DFT results

At the DFT (PBEsol) level, YLuTa2O8 (P2) (+2.4% biaxial strain in the (010) plane, other dimensions held) shows a hole effective mass (harmonic mean over directions) of 1.598 m0, an energy difference ΔE with respect to the unstrained lattice of 17.21 meV/atom and a half-trace of the in-plane stress tensor (compression negative) of 9.542 GPa.